Computed values

Q: What does PBEsol give for (La, Al) co-doped Ruddlesden-Popper Sr$_{5}$Ti$_{4}$O$_{13}$ (2 La on Sr sites and 2 Al on Ti sites per 2 formula units) (lowest-energy arrangement found, stress-free, space group P$\bar{1}$, axes of the ideal Ruddlesden-Popper cell with a ≤ b) (remark: not checked against measurements; its symmetry isn't settled)?
A: The unit cell parameter a is 3.859 Å, the cell parameter along the b axis is 3.860 Å, the unit-cell dimension c is 35.610 Å, the volume per formula unit is 265.25 Å³, the mean octahedron–anion–octahedron bond angle is 172.6 degrees and the max. cell-angle deviation from 90° is 0.1 degrees.